Calculated properties

compound, symmetry, system, theory, remark, result
GeSi5, Pmma, -, r2SCAN+rVV10, -, "lattice contribution to the thermal conductivity at 300 K, maximized over direction (Boltzmann equation, r2SCAN functional) 69.94 W/m·K"
(031)-oriented HfVMo surface, Imma, -, r2SCAN, -, workfunction 3.65 eV
(110)-oriented Au3Sn2Si3P6 surface, I-43m, -, r2SCAN, -, ionisation energy 5.03 eV
La3BiS6, Pmn21, -, r2SCAN, -, net magnetic moment μ 0.00 μ_B/atom
Ag2HgGeTeSe3, Cm, (110) surface, r2SCAN+rVV10, -, γ_surf 0.37 J/m^2
CuBe2BS4, I-42m, temperature: 300, "Boltzmann equation in PET-MAD, on a structure that the potential relaxed and DFT didn't", -, "proportion of lattice thermal conductivity due to interband phonon tunnelling at 300 K (Boltzmann transport, machine-learned interatomic potential) 1.09 %; Γ_4ph/Γ_total of heat-carrying modes (300 K, BTE, ML potential) 7.4 %; phonon mean-free-path at a normalised accumulated thermal conductivity of 0.5 at 300 K (Peierls–Boltzmann equation, ML interatomic potential) 187.0 nm; κL along a at 300 K (MLIP, BTE) 18.92 W/m·K; MLIP-based phonon thermal conductivity in the b direction at 300 K from Boltzmann transport theory 18.92 W/m·K; c-axis phonon thermal conductivity κph at T = 300 K (Boltzmann transport equation, MLFF) 18.66 W/m·K"
ZnGaSbTe, R3m, -, HSE06, -, calculated lowest direct bandgap 1.17 eV; ρ 5.50 g/cc
AcNiGe2Si, I4mm, -, r2SCAN, -, "r2SCAN square-wire resistivity ρ (w = 8 nm, T = 300 K) 24.1 uOhm cm"
Ti5WO13, P21/c, -, HSE06, -, static k value 142.2
TaNb2Mo3, P-3m1, (02-21) surface, r2SCAN, -, workfunction 3.84 eV
Th3SnO8, Pca21, -, HSE06, -, net magnetic moment μ 0.00 μ_B/atom
Ca3Si8P14, P21/c, -, Boltzmann equation in r2SCAN, -, "wave-like tunneling fraction of the lattice thermal conductivity at 300 K from the Boltzmann transport equation with r2SCAN 11.74 %; ratio of κL in the most conductive direction to that in the least conductive at 300 K (Boltzmann transport, r²SCAN) 1.69; minimum over directions of the lattice thermal conductivity κl at 300 K from r2SCAN Boltzmann transport 2.24 W/m·K; average frequency-normalised phonon linewidth at 300 K (Boltzmann transport, r2SCAN) 1.07 %; mean phonon thermal conductivity at 300 K calculated with the r2SCAN functional 2.93 W/m·K"
Y2VO5, Pnma, -, r2SCAN, -, net magnetic moment μ 0.00 μ_B/atom
CuMg2Se6, P21/c, -, r2SCAN+rVV10, -, reflectance difference between polarizations at 555 nm 7 points
Ba2Sr4Au3Bi3, I4/mmm, -, HSE06, -, calculated bandgap 0.64 eV
KBa3AgHgSb2, Pmm2, -, r2SCAN, -, calculated lowest direct bandgap 0.42 eV
PbBiCuTe3, Pnma, -, HSE06, -, calculated lowest direct bandgap 0.90 eV; calculated electronic band gap Eg with SOC included 0.31 eV; ρ 7.76 g/cc; energy relative to the most stable decomposition products 47 meV per atom
SrNiAl2, Cmcm, -, r2SCAN, -, net magnetic moment μ 0.00 μ_B/atom
Pr2RuCd4, P4/nmm, -, r2SCAN, -, width of the spectral range with hyperbolic behavior 0.00 eV; chroma in the L*a*b* color space 1; CIELAB L* 79; CIELAB red–green component 0.00; CIE b* -1; flat-surface solar absorptance 44 %
PbPtS3, Pnma, -, r2SCAN+rVV10, -, enthalpy of formation -0.51 eV per atom
BeGa2O4, R-3, -, r2SCAN, -, V/N 11.2 Å³ per atom
ZnInPS, R3m, -, r2SCAN, -, "lattice thermal conductivity along the a axis at 300 K from the Boltzmann transport equation with r2SCAN 12.39 W/m·K; r2SCAN lattice thermal conductivity κL in the b direction at 300 K from the phonon Boltzmann equation 12.39 W/m·K; κph ∥ c (300 K, BTE, r2SCAN) 15.17 W/m·K; cutoff MFP giving half of the total lattice thermal conductivity at 300 K by the BTE with the r2SCAN meta-GGA 166.6 nm; average LTC at 300 K excluding isotope scattering, from r2SCAN Boltzmann transport calculations 13.52 W/m·K; τ_4ph⁻¹/τ_tot⁻¹ for heat-carrying modes (r2SCAN-BTE, T = 300 K) 14.6 %"
Ca2IrNbO6, P21/c, -, HSE06, -, calculated lowest direct bandgap 2.52 eV; calculated electronic band gap Eg with SOC included 2.37 eV
Tl4Ge8S3, R-3m, -, r2SCAN+rVV10, -, K0 36 GPa
(10-14)-oriented SrThAsP surface, R3m, -, r2SCAN+rVV10, -, γ_surf 0.79 J/m^2
CsAg3Hg2SnAs4Se12, C2, temperature: 300, r2SCAN+rVV10, -, "lattice contribution to the thermal conductivity at 300 K, maximized over direction (Boltzmann equation, r2SCAN functional) 0.29 W/m·K; average LTC at 300 K excluding isotope scattering, from r2SCAN Boltzmann transport calculations 0.27 W/m·K; τ_4ph⁻¹/τ_tot⁻¹ for heat-carrying modes (r2SCAN-BTE, T = 300 K) 23.0 %; cutoff MFP giving half of the total lattice thermal conductivity at 300 K by the BTE with the r2SCAN meta-GGA 8.1 nm; lattice thermal conductivity along the a axis at 300 K from the Boltzmann transport equation with r2SCAN 0.27 W/m·K; r2SCAN lattice thermal conductivity κL in the b direction at 300 K from the phonon Boltzmann equation 0.24 W/m·K"
Tl3ZrSnSe4I, P21, -, r2SCAN+rVV10, -, enthalpy of formation -0.84 eV per atom
ZnAl4As4S, R3m, -, r2SCAN, -, net magnetic moment μ 0.00 μ_B/atom
FeB-type MnB, Pnma, -, "r2SCAN, Reuss's bound at 300 K", -, r2SCAN Reuss-averaged bulk modulus at 300 K 247.7 GPa
(BF3)(CF4)2(SeF4), P1, (010) surface, r2SCAN+D4, -, γ_surf 0.07 J/m^2
SnSb4, R-3m, -, r2SCAN+rVV10, -, G-modulus 30 GPa; E 77 GPa
Th5SnO12, Pca21, -, G0W0 with the Wannier-Mott model (from r2SCAN), "estimated for the indirect exciton, with the direct one at 4.32 eV, and with the binding by the Wannier-Mott model", calculated optical bandgap at the G0W0/BSE level 4.08 eV